Calculated properties

gas-phase dissociation RuCp(CO)2 → RuCp(CO) + CO / B2GP-PLYP-D3(BJ)//ωB97X-D3(BJ) (remark: not checked against measurements) / bond dissociation energy at 0 K 2.51 eV
CF3OO → CF3 + O2 (gas phase), parent molecule: trifluoromethylperoxyl radical / ωB97M-V//ωB97X-D3(BJ) (remark: not checked against measurements) / bond dissociation energy at 0 K 1.72 eV
gas-phase dissociation WPhCl5 → WCl5 + Ph / B2GP-PLYP-D3(BJ)//ωB97X-D3(BJ) (remark: not checked against measurements) / bond dissociation energy at 0 K 1.82 eV
unimolecular decomposition of AsFCl2(g) to AsCl2(g) and F(g) / CCSD(T)//ωB97X-D3(BJ) (remark: not checked against measurements) / bond dissociation energy at 0 K 4.56 eV